Simulation summary

- the aqueous cleavage of the Si-O bond of SiF3-OSi(OH)3 (a cluster model of SiO2) by water (helped by H2SO4), 3 further explicit waters, etchant at 1 mol/L, its parts already together, associative path: PBE0-D3(BJ)/SMD//B3LYP-D4 (remark: this method missed its lab check) Δ‡G at 25 °C (greatest increase from the reactants or any preceding local minimum) 51.4 kJ/mol, log10 of the per-bond transition state theory rate in s⁻¹ at 25 °C with 1 M preformed etchant complex 3.8
- (101)-oriented α-cristobalite SiO2 with 4.9 single surface silanol groups per square nanometer, etch step (*O)3Sn(OH) + HF(g) → (*O)3SnF + H2O(g) (HF replacing OH; Sn in place of the reacting Si atom), 1.63 nm² surface cell: HSE06-D3(BJ)//r2SCAN+rVV10 with a CCSD(T) cluster correction (remark: r2SCAN+rVV10 missed its lab check on barriers; a higher saddle may lie on the way; the saddle covers only a later part of the step) activation energy relative to the start of the reaction path 0.22 eV, TS energy relative to isolated reactants -0.64 eV, overall energy barrier (largest increase from any state to a subsequent one, including desorption) 0.78 eV
- Ge (No. 227), P_Ge at the (111) intrinsic stacking fault, +1 charge state, referenced to the corresponding site in the bulk: HSE06 on r2SCAN geometries (VASP) (remark: not checked against measurements) E_seg (hexagonal stacking, 0.4 Å from the fault midplane) -0.021 eV, E_seg (hexagonal stacking, 2.9 Å from the fault midplane) -0.001 eV
- amorphous In-Ga-Zn-O (In:Ga:Zn = 1:2:1), Ga atom (bonded to 5 O at 1.88 to 2.04 Å) (the lower in coupling of 2 such), pristine, quenched model 4: r2SCAN with semicore states (remark: such values missed their lab check; a learned potential made the glass) ⁷¹Ga quadrupolar coupling constant C_Q -11.8 MHz